Simulation summary

TaSnSSe₃ in P3m1 by HSE06+D3(BJ) -> formation energy from the elements -0.56 eV/atom
ordered Zr₀.₂₅Ti₀.₇₅N in I4/mmm by LDA (remark: doubtful: it includes the strain energy of another functional's geometry) -> formation energy from the elements -2.11 eV/atom
C15 TaCo2 in Fd-3m by SevenNet-0 (machine-learned potential) -> formation energy from the elements -0.25 eV/atom
SrMgCuGa in R3m by MACE-MPA-0 (machine-learned potential) -> formation energy from the elements -0.21 eV/atom